| Crystal | Symmetry | System | Theory | Formation energy from competing phases (BEEF-vdW) [meV per atom] |
|---|---|---|---|---|
| Ga2Al4Sb3As3 | I-42d | compare: mixture | BEEF-vdW against the same mixture relaxed again | 45 |